## CH₃C(C)CH₂ on the (111) surface of rhodium
rev-vdW-DF2 results
nearest-neighbour C_ads–Rh_surf distance: 1.97 Å
largest C-C bond length inside the adsorbate: 1.51 Å
r(C–H) within the adsorbate: 1.10 Å